DFT results

amorphous HfO2 with 6.7 × 10¹⁴ OH groups/cm², reaction O-H* + HfCp(NMe2)3 → O-Hf(C5H5)(NMe2)2* + HNMe2 (first ligand exchange), 1.19 nm² supercell by r2SCAN+rVV10 (remark: one patch of a glass that a learned potential made) → d(Hf–O) of the new bond in the product 2.24 angstrom
MeCpPtMe3 + TiCl4 → MeCpPtMe2Cl + Ti(CH3)Cl3 exchange in the gas phase by ωB97X-D3(BJ) → length of the new platinum–chlorine bond in the first reaction product 2.32 angstrom, Mayer bond order of the new Pt-Cl bond in the first product 0.79, net atomic charge of Pt in the first product by Hirshfeld partitioning 0.49 e, Ti–C internuclear separation for the new bond in the second-listed product 2.01 angstrom, Mayer bond order between the newly bonded Ti and C atoms in the second product 1.20, Hirshfeld charge on Ti in the second product 0.45 e
surface obtained by adding 18.2 H atoms per nm² to bare Cu(111), recoil ejection of Cu from the surface, Cu launched straight out along the surface normal, 9×Cu-Cu + 3×Cu-H bonds, 0.85 Å under the highest atom, A = 0.66 nm², T = 0 K by r2SCAN molecular dynamics (remark: this method missed its lab check on differences between elements' cohesive energies; it probably has to squeeze past another atom; from the kinematics of one elastic head-on hit from behind, so not a sputtering threshold) → min. He ion impact energy for threshold recoil 25.1 eV, min. Ne ion impact energy for threshold recoil 7.65 eV, min. Ar ion impact energy for threshold recoil 5.90 eV, min. Kr ion impact energy for threshold recoil 5.70 eV, min. Xe ion impact energy for threshold recoil 6.37 eV, critical electron-beam energy for recoil ejection 142 keV
hydroxylated (101) face of α-cristobalite SiO2 with 4.9 OH nm⁻² present as single silanols, band of the rock of CH3 bonded to C (mixed with the rock of CH2 bonded to C and Ru; the higher in wavenumber of 2 such; one mode per cell) at the reacting site after the step O-H* + Ru(EtCp)(dmpd) → O-Ru(dmpd)* + EtCpH (dmpd = 2,4-dimethylpentadienyl), cell area 1.6 nm² by r2SCAN+rVV10 (remark: such values missed their lab check in r2SCAN+rVV10; the product may have lower forms) → harmonic frequency 1083 cm⁻¹
bare (111)-oriented bixbyite Y2O3 surface, etch step *Y + *OH + HCl(g) → *Y-Cl + H2O(g) (HCl turning OH into H2O; once the site has reacted with 1 HCl), 1.94 nm² surface cell by rev-vdW-DF2//r2SCAN+rVV10 (remark: not checked against measurements) → binding energy of the reactant to the surface (negative if bound) -0.32 eV, relative energy of the separated products (separated reactants = 0) -0.34 eV, reaction energy ΔEr (free reactants to adsorbed products, desorption excluded) -0.88 eV, desorption energy of the gas-phase product 0.54 eV
cleavage of Ta(CH3)3Cl2* into Ta(CH3)3Cl* + Cl* on an Al3Ta(110) slab terminated by Al and pre-covered by 5.0 C2H5 per nm², surface cell area 1.4 nm² by harmonic transition-state theory on rev-vdW-DF2 (remark: this method missed its lab check on clean surfaces' barriers; the barrier may be too high, as the path starts above the reactants' lowest state; the layer rearranges into a higher form than its reference, and a lower one may exist; may be too fast, as any rise to the separated fragments isn't counted) → log10 k_fwd (s⁻¹) at 200 °C 1.9, log10 k_fwd (s⁻¹) at 300 °C 4.0, log10 k_fwd (s⁻¹) at 400 °C 5.4, log10 of the reactive sticking coefficient at 300 °C, neglecting site blocking by the layer -9.9
amorphous InGaZnO_x (In/Ga/Zn molar ratio 3/2/1), O atom (bonded to 2 In and 2 Ga; to 1 In and 2 Ga without the defect; 2.37 Å from the defect) at interstitial H (charge -1; as H on metal; nearest metals Ga at 1.7 Å, Ga at 1.9 Å, Ga at 2.8 Å, Ga at 2.9 Å and In at 3.3 Å) by HSE06 on r2SCAN geometries (remark: such values missed their lab check; a learned potential made the glass; usually not the lowest form at this charge) → oxygen-17 quadrupolar coupling C_Q -2.81 MHz
aqueous cleavage of the Si-As bond of SiH2(OH)-AsH2 (a cluster model of arsenic-doped silicon) by acid hydrolysis with H3O⁺, microsolvated by 3 extra waters, 1 mol/L etchant, associative route by B3LYP-D4/C-PCM (remark: this method missed its lab check; probably too high, as the hydronium must stay beside the bond) → free-energy increase ΔG at 25 °C between the two states identified by ωB97M-V as setting the barrier 71.1 kJ/mol
zincblende GaSb, Ga antisite on the Sb site adjacent to a H interstitial, minimum-energy configuration at every charge state by DD-r2SCAN (remark: not checked against measurements) → minimum principal component of the elastic dipole tensor, charge state -1, Fermi level at the valence band maximum (positive for expansion) -0.1 eV, intermediate principal value of the elastic dipole tensor (positive = expansive) for charge state -1, Fermi level at the VBM -0.1 eV, largest eigenvalue of the defect force-dipole tensor at charge -1, with the Fermi level at the valence band edge (positive when the defect expands the lattice) 1.7 eV
ordered Hf0.5Zr0.5O2 (space group Pc), Y substituting for Hf adjacent to a H interstitial, ordered alloy, lowest-energy configuration for each charge state by DFT-HSE06 (remark: not checked against measurements) → (-2/0) CTL above the VBM 4.03 eV, pressure coefficient of the (0/-2) transition level relative to the valence band maximum 4 meV/GPa, pressure coefficient of the energy separation from the (0/-2) level up to the CBM 6 meV/GPa
reaction Ru(tmm)(CO)3* → Ru(CO)3* + tmm* on Al-terminated RuAl(100) precovered with 3.1 CH3CH(CH2)CH3 per nm², 1.61 nm² cell, tmm: trimethylenemethane by rev-vdW-DF2 (remark: this method missed its lab check on clean surfaces' barriers; only an estimate, as no saddle converged; the clean surface's value is doubtful) → transition-state energy relative to that on the clean surface, both referenced to the gas phase 3.14 eV
low-density a-InGaZnO4 model with ρ = 5.53 g·cm⁻³, O atom (neighbours Ga at 1.83 Å (which has 4 O), Zn at 1.91 Å (4 O), Zn at 1.97 Å (4 O); 2.53 Å from the defect) at an O vacancy (charge 0; the missing O was bonded to 2 In and 2 Zn; nearest metals In at 1.6 Å, In at 1.9 Å, Zn at 2.4 Å, Zn at 3.1 Å and Ga at 3.6 Å), 1 eV broadening applied, energy calibrant: measured ZnO peak by r2SCAN with a full core hole (remark: such values missed their lab check; a learned potential made the glass) → photon energy at which the O K-edge absorption cross section first reaches 0.25 Mb 531.75 eV, centroid energy of the O K-edge absorption spectrum between 528 and 548 eV 538.30 eV, oxygen K-shell absorption peak energy Ep (only peak) 534.6 eV
amorphous In-Zn mixed oxide with a molar In-to-Zn ratio of 1:1, O atom (bonded to 2 In and 1 Zn; 3.12 Å from the defect) at an O vacancy with one H 3.4 Å away (charge -1; as H on metal; the missing O was bonded to 3 In and 1 Zn; the metals nearest to the vacant site are Zn at 1.6 Å, In at 1.9 Å, In at 1.9 Å, In at 2.8 Å and In at 3.4 Å) by DFT-r2SCAN (remark: not checked against measurements; a learned potential made the glass; it may ionize in a larger cell; metals trap two of the electrons, and in HSE06 such forms are almost never as stable as charge +1; without the cell's charged background, about 0.2 eV higher per unit of positive charge; with the core hole its sign may differ) → initial-state O 1s core-level binding energy shift relative to the O average in the defect-free film -0.43 eV, initial-state O 1s core-level shift (CLS) from the same atom's binding energy in the pristine structure -0.13 eV
aqueous MoO2(OH)-OMoO2OH + F⁻ reaction (Mo–O cleavage, MoO3 cluster model), with 3 extra explicit water molecules and 1 M etchant, route where the new group first attaches to the metal by ωB97M-V/SMD//B3LYP-D4 (remark: this method missed its lab check; the metal has fewer neighbors than in many solids, so may react far more easily than its film; the metal may hold too few waters; ωB97M-V's barriers on metals are below measured ones; forms with a further bridge, which can be much lower, were left out) → activation free energy at 25 °C (largest rise from the reactants or any earlier minimum) 35.6 kJ/mol, log10 of the pseudo-first-order Eyring rate constant per bond in s⁻¹ at 25 °C and 1 mol/L etchant 6.6
silicon vacancy close to the Si(001)/Al2O3 interface, 8.6 Å into the Si from interface 2, the lower (001) face of Si against Al2O3, at a site bonded to 4 Si by HISS (remark: one site in one model; a nearby site is lower; a lower state of another sort isn't counted; not converged with the cell's size; a broken-symmetry spin state; the same calculation in HSE06 missed its lab check) → Hubbard U of the defect level, U_eff, with q = -1 as the middle charge state 0.12 eV
hexagonal MoP (space group P-6m2), self-supporting film (orientation (0001), thickness 3.02 nm), thickness 19 atomic layers, two Mo-terminated surfaces, plus an ordered top-side O adlayer, areal density 5.5 at./nm², T = 300 K, I ∥ [1-100] by PBEsol on rescaled r2SCAN geometries (remark: not checked against measurements) → ballistic conductance normalised to width 22.3 G₀/nm, Sharvin conductance per unit cross section GSh/A 0.577 ×10¹⁵ S/m², (G_bal/A)/(G_bal/A)_bulk 0.931, conductivity normalised by its bulk value at the same constant τ 0.655, G_bal/G_bal,clean along the same crystal direction 0.919